Computed values

| compound | symmetry | system | theory | harmonic mean of the directional hole effective masses [m₀] |
|---|---|---|---|---|
| InSiTe$_3$ | - | atomically thin sheet, biaxially strained in plane by +1.5% | GLLB-SC | 0.387 |
| K2AcBiSe4 | P2/m | - | r2SCAN | 1.001 |